Calculated properties

Within r2SCAN on r2SCAN+rVV10 geometries, an unsupported 8-cation-layer (101) slab cleaved from ferroelectric o-Hf0.5Zr0.5O2 (Pca21) (polar axis c, Hf and Zr in alternate planes, with 1 NH3 taken up on each face per 37 Å² cell) (remark: not checked against measurements; it may have no barrier to the lower form; sensitive to the arrangement of H; only metastable) is found to have a ΔE_vac (P+ surface minus P− surface) of -1.89 eV. Within PBEsol on r2SCAN+rVV10 geometries, an unsupported 10-cation-layer (111) slab cleaved from ferroelectric o-HfO2 (Pca21) (polar axis c, with 4 H2O taken up on each face and 1 × (H⁺ taken off on the positive face and H⁺ added on the negative face) per 45 Å² cell) (remark: not checked against measurements; some molecules are loosely bound and turn easily; sensitive to the arrangement of H) is found to have a ΔE_vac (P+ surface minus P− surface) of 1.21 eV.